## reactant complex of the gas-phase reaction Ru(acac)2(CO) + SiH3OH → RuH(OSiH3)(acac)2(CO), singlet; second reactant: a molecular model of a lone silanol, in its smallest model; surface modeled: silica; acac: acetylacetonate
r2SCAN-D4//ωB97X-D3(BJ) results
remark: not checked against measurements
enthalpy at 298 K with respect to the infinitely separated reactants: -106.8 kJ mol⁻¹

## reactant complex of the gas-phase abstraction Rh(acac)(cod) + OH → Rh(cyclo[CH2CH2CHCHCH2CHCHCH])(acac) + H2O, doublet; acac: acetylacetonate, cod: 1,5-cyclooctadiene
r2SCAN-D4//ωB97X-D3(BJ) results
remark: not checked against measurements
enthalpy at 298 K with respect to the infinitely separated reactants: -149.9 kJ mol⁻¹

## intermediate of the gas-phase reaction Ru(C2H5)Cp(CO)2 + cyclo[CH2SiH2CH2SiH2] → Ru(CH2SiH2CH2SiH2CH2CH3)Cp(CO)2, singlet, whose only reacting bonds are the old Ru-C and the new Ru-C; second reactant: a molecular model of a carbosilane ring of two Si; surface modeled: a low-k organosilicate
r2SCAN-D4//ωB97X-D3(BJ) results
remark: not checked against measurements
enthalpy at 298 K with respect to the infinitely separated reactants: 159.0 kJ mol⁻¹

## reactant-complex minimum on the gas-phase potential energy surface for the oxidative addition RhCl(CO)₂ + HI → RhHClI(CO)₂, multiplicity: singlet
ωB97M-V//ωB97X-D3(BJ) results
remark: not checked against measurements
enthalpy at 298 K with respect to the infinitely separated reactants: -76.0 kJ mol⁻¹